DFT results

When MgScAlO4 (magnesium scandium aluminum oxide) (space group P21/m, monoclinic) is calculated with DFT (r2SCAN), the volume is 10.8 Å3/atom. When magnesium tetraphosphide(111) (space group P21/c, monoclinic) is calculated with DFT (r2SCAN) (remark: may be polar), the surface formation energy is 0.82 J/m². When the (111) facet of Sc3Pt7Si4 (scandium platinum silicide) (space group C2/m, monoclinic) is calculated with DFT (r2SCAN), the WF is 4.43 eV. When Sr2La2O5 (space group Cmce) is calculated with DFT (r2SCAN), the STH level depth is 1.41 eV and the EST (hole) is 0.424 eV.